1. HfZrO4 in Pc, Al on Zr's site next to F on O's site, an ordered alloy, in its lowest form at each charge: r²SCAN (remark: not checked against measurements) lowest principal value of the elastic dipole (positive if it expands the crystal) (charge -2, Fermi level at the valence band top) -2.7 eV, middle principal value of the elastic dipole (positive if it expands the crystal) (charge -2, Fermi level at the valence band top) 3.4 eV, highest principal value of the elastic dipole (positive if it expands the crystal) (charge -2, Fermi level at the valence band top) 9.3 eV
2. beta-Si3N4, germanium incorporated on the silicon sublattice paired with phosphorus incorporated on the silicon sublattice, in its lowest form at each charge: HSE06 (remark: not checked against measurements) lowest principal value of the elastic dipole (positive if it expands the crystal) (charge +1, Fermi level at the valence band top) 0.2 eV, middle principal value of the elastic dipole (positive if it expands the crystal) (charge +1, Fermi level at the valence band top) 1.4 eV, highest principal value of the elastic dipole (positive if it expands the crystal) (charge +1, Fermi level at the valence band top) 2.9 eV
3. diamond cubic Si in Fd-3m, No. 227, substitutional zinc atom paired with hydrogen in an interstitial position, in its lowest form at each charge: DD-r2SCAN lowest principal value of the elastic dipole (positive if it expands the crystal) (charge 0) 0.2 eV, middle principal value of the elastic dipole (positive if it expands the crystal) (charge 0) 8.7 eV, highest principal value of the elastic dipole (positive if it expands the crystal) (charge 0) 9.5 eV
4. wurtzite GaN in P63mc, No. 186, boron incorporated on the gallium sublattice paired with cadmium incorporated on the gallium sublattice, in its lowest form at each charge: DD-r2SCAN (remark: not checked against measurements) lowest principal value of the elastic dipole (positive if it expands the crystal) (charge 0) -7.8 eV, middle principal value of the elastic dipole (positive if it expands the crystal) (charge 0) -4.9 eV, highest principal value of the elastic dipole (positive if it expands the crystal) (charge 0) -3.1 eV
5. cubic Y2O3, germanium incorporated on the yttrium sublattice paired with nitrogen incorporated on the oxygen sublattice, in its lowest form at each charge: r²SCAN (remark: the supercell may bias an open shell's anisotropy; not checked against measurements) lowest principal value of the elastic dipole (positive if it expands the crystal) (charge +1, Fermi level at the valence band top) -10.6 eV, middle principal value of the elastic dipole (positive if it expands the crystal) (charge +1, Fermi level at the valence band top) -7.6 eV, highest principal value of the elastic dipole (positive if it expands the crystal) (charge +1, Fermi level at the valence band top) -5.1 eV
6. zincblende GaAs, nitrogen incorporated on the arsenic sublattice paired with tin incorporated on the gallium sublattice, in its lowest form at each charge: r²SCAN lowest principal value of the elastic dipole (positive if it expands the crystal) (charge 0) -8.4 eV, middle principal value of the elastic dipole (positive if it expands the crystal) (charge 0) -8.4 eV, highest principal value of the elastic dipole (positive if it expands the crystal) (charge 0) -1.2 eV
7. HfSiO4 in I41/amd, B on Si's site next to P on Si's site, in its lowest form at each charge: HSEsol (remark: not checked against measurements) lowest principal value of the elastic dipole (positive if it expands the crystal) (charge 0) -20.9 eV, middle principal value of the elastic dipole (positive if it expands the crystal) (charge 0) -11.2 eV, highest principal value of the elastic dipole (positive if it expands the crystal) (charge 0) -10.9 eV
8. rocksalt MgO, sulfur in an interstitial position, in the lowest form on its migration path: HSE06 (remark: a rival form or path lies close; not checked against measurements) lowest principal value of the elastic dipole (positive if it expands the crystal) (charge 0) 26.0 eV, middle principal value of the elastic dipole (positive if it expands the crystal) (charge 0) 28.7 eV, highest principal value of the elastic dipole (positive if it expands the crystal) (charge 0) 39.2 eV
9. beta-Ga2O3 in C2/m, No. 12, calcium incorporated on the gallium sublattice paired with hafnium incorporated on the gallium sublattice, in its lowest form at each charge: DD-r2SCAN (remark: not checked against measurements) lowest principal value of the elastic dipole (positive if it expands the crystal) (charge 0) 22.7 eV, middle principal value of the elastic dipole (positive if it expands the crystal) (charge 0) 25.3 eV, highest principal value of the elastic dipole (positive if it expands the crystal) (charge 0) 28.3 eV
10. tetragonal GeO2, tantalum incorporated on the germanium sublattice paired with a missing germanium atom, in the lowest form on its migration path: PBEsol (remark: not checked against measurements) lowest principal value of the elastic dipole (positive if it expands the crystal) (charge -3, Fermi level at the valence band top) 10.7 eV, middle principal value of the elastic dipole (positive if it expands the crystal) (charge -3, Fermi level at the valence band top) 20.6 eV, highest principal value of the elastic dipole (positive if it expands the crystal) (charge -3, Fermi level at the valence band top) 23.2 eV
11. zincblende GaP, tellurium incorporated on the phosphorus sublattice paired with a missing gallium atom, in its lowest form at each charge: HSE06 (remark: not checked against measurements) lowest principal value of the elastic dipole (positive if it expands the crystal) (charge -2, Fermi level at the valence band top) -2.9 eV, middle principal value of the elastic dipole (positive if it expands the crystal) (charge -2, Fermi level at the valence band top) 0.4 eV, highest principal value of the elastic dipole (positive if it expands the crystal) (charge -2, Fermi level at the valence band top) 0.4 eV
12. HfO2 in Pca21, No. 29, carbon incorporated on the oxygen sublattice paired with lanthanum incorporated on the hafnium sublattice, in its lowest form at each charge: r²SCAN (remark: the supercell may bias an open shell's anisotropy; not checked against measurements) lowest principal value of the elastic dipole (positive if it expands the crystal) (charge 0) 16.0 eV, middle principal value of the elastic dipole (positive if it expands the crystal) (charge 0) 21.1 eV, highest principal value of the elastic dipole (positive if it expands the crystal) (charge 0) 33.9 eV
13. cubic Sc2O3 in Ia-3, interstitial Cu, in the lowest form on its migration path: r²SCAN (remark: a rival form or path lies close; the supercell may bias an open shell's anisotropy; not checked against measurements) lowest principal value of the elastic dipole (positive if it expands the crystal) (charge +2, Fermi level at the valence band top) 5.6 eV, middle principal value of the elastic dipole (positive if it expands the crystal) (charge +2, Fermi level at the valence band top) 10.3 eV, highest principal value of the elastic dipole (positive if it expands the crystal) (charge +2, Fermi level at the valence band top) 13.5 eV
14. diamond (C), substitutional magnesium atom paired with interstitial carbon, in its lowest form at each charge: r²SCAN lowest principal value of the elastic dipole (positive if it expands the crystal) (charge -2, Fermi level at the valence band top) 31.0 eV, middle principal value of the elastic dipole (positive if it expands the crystal) (charge -2, Fermi level at the valence band top) 42.5 eV, highest principal value of the elastic dipole (positive if it expands the crystal) (charge -2, Fermi level at the valence band top) 96.0 eV
15. corundum (Al2O3), carbon incorporated on the aluminum sublattice paired with zinc incorporated on the aluminum sublattice, in its lowest form at each charge: DD-r2SCAN (remark: the supercell may bias an open shell's anisotropy; not checked against measurements) lowest principal value of the elastic dipole (positive if it expands the crystal) (charge -1, Fermi level at the valence band top) 5.8 eV, middle principal value of the elastic dipole (positive if it expands the crystal) (charge -1, Fermi level at the valence band top) 8.1 eV, highest principal value of the elastic dipole (positive if it expands the crystal) (charge -1, Fermi level at the valence band top) 10.7 eV
16. CuAu-I ordered In0.5Ga0.5As, chromium incorporated on the gallium sublattice, an ordered alloy, in its lowest form at each charge: HSE06 (remark: not checked against measurements) lowest principal value of the elastic dipole (positive if it expands the crystal) (charge 0) -2.3 eV, middle principal value of the elastic dipole (positive if it expands the crystal) (charge 0) -1.8 eV, highest principal value of the elastic dipole (positive if it expands the crystal) (charge 0) 4.4 eV
17. tetragonal rutile SnO2, aluminum incorporated on the tin sublattice paired with zinc incorporated on the tin sublattice, in its lowest form at each charge: r²SCAN (remark: the pair may not be bound; not checked against measurements) lowest principal value of the elastic dipole (positive if it expands the crystal) (charge -3, Fermi level at the valence band top) -10.3 eV, middle principal value of the elastic dipole (positive if it expands the crystal) (charge -3, Fermi level at the valence band top) -5.2 eV, highest principal value of the elastic dipole (positive if it expands the crystal) (charge -3, Fermi level at the valence band top) -3.1 eV
18. alpha-quartz SiO2, carbon incorporated on the silicon sublattice paired with hafnium incorporated on the silicon sublattice, in its lowest form at each charge: DD-r2SCAN (remark: not checked against measurements) lowest principal value of the elastic dipole (positive if it expands the crystal) (charge 0) -7.2 eV, middle principal value of the elastic dipole (positive if it expands the crystal) (charge 0) -1.9 eV, highest principal value of the elastic dipole (positive if it expands the crystal) (charge 0) 6.4 eV
19. wurtzite AlN, carbon incorporated on the nitrogen sublattice paired with scandium incorporated on the aluminum sublattice, in its lowest form at each charge: HSE06 (remark: the pair may not be bound; not checked against measurements) lowest principal value of the elastic dipole (positive if it expands the crystal) (charge -1, Fermi level at the valence band top) 2.7 eV, middle principal value of the elastic dipole (positive if it expands the crystal) (charge -1, Fermi level at the valence band top) 21.5 eV, highest principal value of the elastic dipole (positive if it expands the crystal) (charge -1, Fermi level at the valence band top) 21.5 eV
20. alpha-CaF2, silicon in an interstitial position, in the lowest form on its migration path: HSE06 (remark: a rival form or path lies close; not checked against measurements) lowest principal value of the elastic dipole (positive if it expands the crystal) (charge 0) 16.5 eV, middle principal value of the elastic dipole (positive if it expands the crystal) (charge 0) 16.8 eV, highest principal value of the elastic dipole (positive if it expands the crystal) (charge 0) 19.4 eV
21. wurtzite BeO, molybdenum in an interstitial position, in the lowest form on its migration path: HSE06 (remark: the supercell may bias an open shell's anisotropy; not checked against measurements) lowest principal value of the elastic dipole (positive if it expands the crystal) (charge +2, Fermi level at the valence band top) 22.7 eV, middle principal value of the elastic dipole (positive if it expands the crystal) (charge +2, Fermi level at the valence band top) 25.2 eV, highest principal value of the elastic dipole (positive if it expands the crystal) (charge +2, Fermi level at the valence band top) 52.8 eV
22. 4H-SiC, titanium incorporated on the silicon sublattice paired with fluorine in an interstitial position, in its lowest form at each charge: DD-r2SCAN (remark: not checked against measurements) lowest principal value of the elastic dipole (positive if it expands the crystal) (charge -1, Fermi level at the valence band top) 18.8 eV, middle principal value of the elastic dipole (positive if it expands the crystal) (charge -1, Fermi level at the valence band top) 19.9 eV, highest principal value of the elastic dipole (positive if it expands the crystal) (charge -1, Fermi level at the valence band top) 23.1 eV
23. diamond-cubic Ge, substitutional aluminum atom paired with a vacancy, in its lowest form at each charge: r²SCAN lowest principal value of the elastic dipole (positive if it expands the crystal) (charge -3, Fermi level at the valence band top) -25.9 eV, middle principal value of the elastic dipole (positive if it expands the crystal) (charge -3, Fermi level at the valence band top) -4.0 eV, highest principal value of the elastic dipole (positive if it expands the crystal) (charge -3, Fermi level at the valence band top) -4.0 eV
24. monoclinic ZrO2, niobium incorporated on the zirconium sublattice paired with hydrogen in an interstitial position, in its lowest form at each charge: DD-r2SCAN (remark: the supercell may bias an open shell's anisotropy; not checked against measurements) lowest principal value of the elastic dipole (positive if it expands the crystal) (charge +1, Fermi level at the valence band top) -5.7 eV, middle principal value of the elastic dipole (positive if it expands the crystal) (charge +1, Fermi level at the valence band top) -3.4 eV, highest principal value of the elastic dipole (positive if it expands the crystal) (charge +1, Fermi level at the valence band top) 1.7 eV
25. bixbyite In2O3 in Ia-3, No. 206, molybdenum incorporated on the indium sublattice paired with fluorine in an interstitial position, in its lowest form at each charge: HSE06 (remark: the supercell may bias an open shell's anisotropy; not checked against measurements) lowest principal value of the elastic dipole (positive if it expands the crystal) (charge 0) -1.1 eV, middle principal value of the elastic dipole (positive if it expands the crystal) (charge 0) 2.6 eV, highest principal value of the elastic dipole (positive if it expands the crystal) (charge 0) 3.0 eV
26. wurtzite ZnO in P63mc, No. 186, copper incorporated on the zinc sublattice paired with indium incorporated on the zinc sublattice, in its lowest form at each charge: DD-r2SCAN (remark: not checked against measurements) lowest principal value of the elastic dipole (positive if it expands the crystal) (charge +1, Fermi level at the valence band top) 5.4 eV, middle principal value of the elastic dipole (positive if it expands the crystal) (charge +1, Fermi level at the valence band top) 8.0 eV, highest principal value of the elastic dipole (positive if it expands the crystal) (charge +1, Fermi level at the valence band top) 10.5 eV
27. zinc-blende InP in F-43m, P on In's site next to Se on P's site, in its lowest form at each charge: r²SCAN lowest principal value of the elastic dipole (positive if it expands the crystal) (charge +1, Fermi level at the valence band top) -5.6 eV, middle principal value of the elastic dipole (positive if it expands the crystal) (charge +1, Fermi level at the valence band top) -5.6 eV, highest principal value of the elastic dipole (positive if it expands the crystal) (charge +1, Fermi level at the valence band top) 11.2 eV
28. anatase TiO2 in I41/amd, interstitial Cr, in the lowest form on its migration path: r²SCAN (remark: a rival form or path lies close; the supercell may bias an open shell's anisotropy; not checked against measurements) lowest principal value of the elastic dipole (positive if it expands the crystal) (charge +3, Fermi level at the valence band top) 11.5 eV, middle principal value of the elastic dipole (positive if it expands the crystal) (charge +3, Fermi level at the valence band top) 17.9 eV, highest principal value of the elastic dipole (positive if it expands the crystal) (charge +3, Fermi level at the valence band top) 17.9 eV